Calculated properties

| crystal | system | method | remark | result |
|---|---|---|---|---|
| the gas-phase abstraction MoO2Cl2 + H → MoO2Cl + HCl | - | transition-state theory with Eckart tunneling on PBE0-D3(BJ)//ωB97X-D3(BJ) | not checked against measurements; a lower saddle may exist | log10 of the rate constant in cm³ molecule⁻¹ s⁻¹ (100 °C, high-pressure limit) -12.1; log10 of the rate constant in cm³ molecule⁻¹ s⁻¹ (200 °C, high-pressure limit) -11.8; log10 of the rate constant in cm³ molecule⁻¹ s⁻¹ (300 °C, high-pressure limit) -11.6; log10 of the rate constant in cm³ molecule⁻¹ s⁻¹ (400 °C, high-pressure limit) -11.4 |
| short-circuited Cr(110)/wurtzite GaN(0001)/Cr(110) capacitor | 8 cation planes thick, bcc Cr strained to fit the film, single domain | RPBE on r2SCAN+rVV10 geometries | the same calculation in r2SCAN+rVV10 missed its lab check; an interface reacted; sensitive to spin; carriers spilled into the film in r2SCAN+rVV10, so barriers and fields reflect a pinned band edge, not the interface; includes any change in the interface's bonding | change in the electron barrier on polarization switching (pointing away from the electrode minus toward it) -1.44 eV |
| amorphous InGaZnO4 | Zn atom (bonded to 5 O; to 4 O without the defect; 3.83 Å from the defect) at an O vacancy holding two H (charge 0; as two H on metals; the missing O was bonded to 3 In and 1 Zn; nearest metals In at 2.1 Å, In at 2.3 Å, Zn at 2.3 Å, In at 2.4 Å and Zn at 2.9 Å) | LAK on r2SCAN geometries | such values missed their lab check; a learned potential made the glass; includes a lasting rearrangement of the glass | quadrupole coupling C_Q of ⁶⁷Zn -23.3 MHz |
| amorphous In-Ga-Zn oxide (In:Ga:Zn = 3:1:2) | In atom (with a share of the trapped electrons; neighbours O at 2.00, 2.25 and 2.39 Å; nearest metal In at 2.85 Å; 1.54 Å from the defect) at an O vacancy (charge 0; the missing O was bonded to 2 In, 1 Ga and 1 Zn; nearest metals In at 1.5 Å, In at 1.7 Å, Ga at 2.3 Å, Zn at 2.9 Å and Ga at 3.4 Å) | HSE06 ΔSCF on r2SCAN geometries | not checked against measurements; a learned potential made the glass; includes a lasting rearrangement of the glass | core-level In 3d binding-energy shift (relative to its element's mean in the defect-free film) -0.24 eV |